Calculated properties

Compound; System; Functional; Largest Br–Ta–Cl bond angle [deg]; Smallest chlorine–tantalum–chlorine angle [deg]; θ_max(Cl–Ta–Cl) [deg]
gaseous TaCl3Br2⁻; doublet, anion of: dibromotrichlorotantalum; ωB97X-D3(BJ); 180; 90; 127